Simulation summary

Crystal; Space group; Theory; Width of hyperbolic range [eV]; Mean interband ε2 from 800 to 2500 nm
Sc4TaIr5; P4/mmm, #123; r2SCAN meta-GGA; 0.00; 39
BaPt4In4; P4_2/nmc, #137; r2SCAN meta-GGA; 0.00; 47